We ran HISS on YPt5Te [P4/mmm] and found that its calculated Eg is 0.00 eV.